Calculated properties

| formula | space group | theory | result |
|---|---|---|---|
| monoclinic VO3 | C2/m, #12 | DFT-HSE06 | calculated lowest direct bandgap 2.04 eV |
| orthorhombic La3Ag2In9 | Immm, #71 | DFT-r2SCAN | DOS(EF) 0.47 per eV per atom |
| orthorhombic LaMnGe3 | Cmmm, #65 | DFT-r2SCAN | formation energy per atom -0.5 eV per atom |
| tetragonal Ca2Rh5GaB2 | P4/mbm, #127 | DFT-r2SCAN | average atomic basin volume of calcium from Bader analysis 11.1 Å3; average atomic basin volume of rhodium from Bader analysis 17.4 Å3; average atomic basin volume of gallium from Bader analysis 13.3 Å3; average atomic basin volume of boron from Bader analysis 7.7 Å3 |
| SrCuBe2F8 | C2/m | DFT-r2SCAN | effective density of states in the valence band at room temperature 1.3e+21 cm⁻³; ΔE to next VB (same spin) 0.73 eV; magnitude of the VBM offset between spin channels 0.74 eV |
| trigonal erbium oxyselenide (Er2O2Se) | P-3m1, #164 | DFT-r2SCAN | elastic tensor component C11 215 GPa; elastic tensor component C12 89.6 GPa; elastic tensor component C13 78.0 GPa; elastic tensor component C33 224 GPa; elastic tensor component C44 84.6 GPa; elastic tensor component C14 2.5 GPa |
| orthorhombic Cs2RbCo2F7 | Imm2, #44 | r2SCAN+U | total magnetic moment per atom 0.0 Bohr magnetons per atom |
| tetragonal Sr8Rh3NbO16 | I-42m, #121 | DFT-r2SCAN | minimum Nb–O interatomic distance 1.93 Å; minimum Rh–O interatomic distance 1.97 Å; minimum Sr–O interatomic distance 2.43 Å |